| crystal | symmetry | case | method | frequency of the lowest Γ-point optical mode (negative values denote imaginary frequencies) [1/cm] |
|---|---|---|---|---|
| laitakarite (Bi4Se3) | R-3m | +3% biaxial strain in the (0001) plane | rVV10 | 24.09 |